DFT results

orthorhombic MnFe2Ge3 [No. 65], dilute Te solute
functional: r2SCAN
heat of solution of Te on Ge's site: 0.31 eV
heat of solution of Te on Ge's site at saturation: 1.15 eV
change of volume by one atom of Te on Ge's site: 8.6 Å³